Simulation summary

| formula | symmetry | theory | energy relative to the P41212 structure [meV/atom] |
|---|---|---|---|
| TeSe2 | P-3m1 | r2SCAN+D3(BJ) | -116.3 |
| silicon(IV) oxide | I4_1/amd | r²SCAN | 205.1 |